Calculated properties

Crystal & Symmetry & Functional & Result \\
\hline
monoclinic InTi5S8 & No. 12 & DFT (r2SCAN) & field gradient Vzz (In) -2.95 ×10²¹ V/m²; field gradient's asymmetry (In) 0.74; quadrupole coupling size (In) 55.1 MHz; highest NQR line (In) 8.77 MHz \\
Mg(O2)F2 & C2/m & r2SCAN+rVV10 & volume 13.0 Å³ per atom \\
hexagonal MgAl2 & No. 194 & DFT (r2SCAN) & resistivity times mean free path along worst axis 11.1 ×10⁻¹⁶ Ω m² \\
hexagonal InNbS2 & No. 187 & DFT (r2SCAN) & mean Bader basin volume (In) 24.3 Å³; mean Bader basin volume (Nb) 13.2 Å³; mean Bader basin volume (S) 21.6 Å³ \\